Computed values

* Sb3GaSeS3Te2 in Cm: vdW-DF-C09 (remark: doubtful: the gap is so narrow that the bands may be inverted) harmonic mean of the directional hole effective masses 0.336 mₑ
* Cu3Sn in P63/mmc, Cu_Sn[0], in the copper-rich limit, using a cell of 24 atoms: DFT-PBEsol formation enthalpy 0.41 eV
* scheelite-type CaMoO4 in I41/a, (001) surface, 8.7 Å film: DFT-PBE surface energy σ 0.38 J/m^2
* AlN, (0001) film, about 15 Å thick, with Ga for the outermost Al: DFT-PBE nearest-neighbor distance averaged over all atoms 1.914 Å, distance between the outermost atomic planes 12.83 Å, distance from a substituent to the closest unsubstituted atom of the slab 1.914 Å